First-principles data

According to BEEF-vdW, O2RbSb(001) [C2/c] (9.3 Å thick film) has an E_vac − E_CBM of 2.12 eV.
At the LDA level, AuH2Li(11-20) [R-3m] (11.0 Å thick film) shows an E_vac − E_CBM of 4.25 eV.
According to HLE16, a two-dimensional crystal of Bi2F12Zn has an E_vac − E_CBM of 10.08 eV.
At the HSE12s+SOC level, the (11-20) surface of FrKCl2 [R-3m] (11.7 Å film) shows an E_vac − E_CBM of 1.29 eV.
According to vdW-DF, pyroxene-type BiGaO3(001) (9.9 Å thick film) has an E_vac − E_CBM of 2.57 eV.
According to HSE, the (001) surface of Na4LiI5 [Immm] (11.2 Å film) has an E_vac − E_CBM of 2.15 eV.
According to r²SCAN+D4, the (010) surface of Al3BNP3 [Cm] (3.5 Å film) has an E_vac − E_CBM of 3.44 eV.
According to HSE, ordered In0.6Ga0.4P0.2Sb0.8(11-20) [R3m] (6.6 Å thick film) has an E_vac − E_CBM of 4.35 eV.
At the HISS level, BrCl5Cs2Ge(100) [I4mm] (11.0 Å thick film) shows an E_vac − E_CBM of 4.19 eV.
According to r²SCAN+D3(BJ), a two-dimensional crystal of LiCN4H2O [P-1] (layer count 2) has an E_vac − E_CBM of 1.40 eV.
According to HSE, a (010) slab of TlF (thallium(I) fluoride) [Pmmn] (17.8 Å thick film) has an E_vac − E_CBM of 2.05 eV.
According to HSE, CdHg2STe2(100) [Cmc21] (13.3 Å thick film) has an E_vac − E_CBM of 4.28 eV.
At the optB88-vdW level, CuRb2Se4Ta(010) [Fddd] (10.4 Å thick film) shows an E_vac − E_CBM of 3.39 eV.
At the HSE level, the (100) surface of In4AlP3Sb2 [I-4m2] (4.3 Å film) shows an E_vac − E_CBM of 3.56 eV.
According to r²SCAN, ordered Cd0.8Zn0.2O(11-20) [R3m] (5.2 Å thick film) has an E_vac − E_CBM of 4.51 eV.
At the GGA-PBEsol level, AsCaZn(110) [C2/m] (11.6 Å thick film) shows an E_vac − E_CBM of 3.09 eV.